monoclinic IGZO (#10), vacancy on the O sublattice complexed with Ga-site Al, with its cations ordered, on the O site with 2 Ga + 2 Zn neighbours at a mean 1.99 Å, net spin 1 μB at charge +1 and 0 μB at charge 0, in a metastable form at charge +1 by HISS (remark: one charge is never the lowest (negative U); the pair isn't bound at some charges; such values missed their lab check) => Franck–Condon relaxation energy in charge state +1 after a vertical transition from charge state 0 1.47 eV, Huang–Rhys factor S for relaxation in charge state +1 from the geometry of charge state 0 67, effective vibrational energy ħΩ of the charge +1 state along the +1/0 configuration coordinate 19 meV, Franck–Condon relaxation energy in charge state 0 after a vertical transition from charge state +1 1.25 eV, Huang–Rhys factor S for relaxation in charge state 0 from the geometry of charge state +1 51, effective vibrational energy ħΩ of the charge 0 state along the +1/0 configuration coordinate 21 meV